{"formula": "•N≡Ga3 dangling bond with an added F, near the interface of Si3N4 on polar-face GaN", "case": "1.0 Å from the Si3N4/N-face GaN(000-1) interface (interface 2), on the GaN side", "xc": "hybrid DFT (HSE06)", "remark": "one site in one model; the passivant doesn't stay bonded at the defect; the defect moves or rebonds away from this site; its depth differs with its charge", "total spin magnetisation in charge state -1 [μB]": 1, "d_min of the F atom (bond to Si, q = -1) [Å]": 1.701, "net atomic charge on the F atom from IAO population analysis, charge state -1 [e]": -0.57, "Hirshfeld spin on the main spin-bearing atom, N, q = -1 [μB]": 0.73}
{"formula": "C on O's site with added H near the interface of amorphous HfO2 on amorphous InGa3Zn2O8", "case": "1.9 Å into the amorphous InGa3Zn2O8 from interface 1", "xc": "hybrid DFT (HSE06)", "remark": "one site in one model; the passivant doesn't stay bonded at the defect", "total spin magnetisation in charge state +2 [μB]": 1, "Hirshfeld spin on the main spin-bearing atom, C, q = +2 [μB]": 0.32}